{"formula": "Ga2Sb2NP3", "sg": "P3m1", "xc": "HSE", "computed energy gap [eV]": 0.00}
{"formula": "TiSn2S2Te2Se2", "sg": "C2/m", "case": "-3% biaxial strain in the (100) plane", "xc": "r2SCAN+D3(BJ)", "lattice constant a [Å]": 14.55, "unit cell dimension b [Å]": 3.590, "length of lattice vector c [Å]": 9.194, "ρ [g/cm3]": 5.452, "average nearest-neighbour interatomic distance [Å]": 2.599, "shortest Se nearest-neighbour distance [Å]": 2.573}
{"formula": "zinc blende magnesium telluride", "xc": "MGGAC", "computed smallest valence-to-conduction band gap at the same k-point [eV]": 4.171, "expt.": "band gap 3.4 eV (zincblende, direct, low temperature)"}
{"formula": "Y2SiGe", "sg": "Amm2", "xc": "HSE12", "computed energy gap [eV]": 0.00}